{"formula": "clean (110) surface of molybdenum", "case": "bis(diethylamino)silane adsorbed on a full inhibitor layer of butanethiol (bound by BuSH → C4H9S* + ½ H2; 5.9 per nm²), surface cell area 1.54 nm², p = 10 Pa", "xc": "transition-state theory on rev-vdW-DF2//r²SCAN+rVV10", "remark": "not checked against measurements; with estimated vibrations", "log10 of the fractional coverage of physisorbed or chemisorbed intact molecules in equilibrium with the gas at 250 °C, not counting reactions": -11.3}
{"formula": "α-quartz SiO₂", "sg": "P3₂21", "case": "complex formed by N on the O site and P on the Si site, charge +1, spin 1/2, about C1 symmetry, nucleus: O with 1 P at 1.53 Å and 1 Si at 1.68 Å, 2.67 Å from the atom with the most spin", "xc": "r²SCAN on HSE06 geometries", "remark": "in a test radical the isotropic part was over 25% off the all-electron value", "isotropic part of the ¹⁷O hyperfine tensor [MHz]": 1.64, "¹⁷O dipolar hyperfine coupling T (A∥ = a_iso + 2T) [MHz]": -1.30}
{"formula": "non-crystalline InGaZnO₄", "case": "O atom (bonded to 1 Ga and 3 Zn; 3.22 Å from the defect) at interstitial H (charge +1; as a hydroxyl; nearest metals Ga at 2.3 Å, Zn at 2.4 Å, Zn at 2.6 Å, In at 2.8 Å and In at 2.8 Å)", "xc": "r²SCAN", "remark": "not checked against measurements; a learned potential made the glass; includes a lasting rearrangement of the glass; without the cell's charged background, about 0.2 eV higher per unit of positive charge; with the core hole its sign may differ", "initial-state chemical shift of the O 1s binding energy from its mean in the defect-free film [eV]": 0.32, "O 1s binding energy shift in the initial-state approximation, relative to the same atom without the defect [eV]": -0.14}
{"formula": "vacuum-separated HfO₂ (001) slab containing 6 cation planes and constructed from the non-centrosymmetric orthorhombic structure (space group Pca2_1)", "case": "polar axis: c, cell area: 26 Å², HF uptake: 1 per face per cell, face labels: as-cut polarization", "xc": "LDA on r²SCAN+rVV10 geometries", "remark": "not checked against measurements; the film left that phase as it relaxed, and what it became depends on the search; sensitive to the arrangement of H", "E_vac(P+ face) − E_vac(P− face) [eV]": 1.08}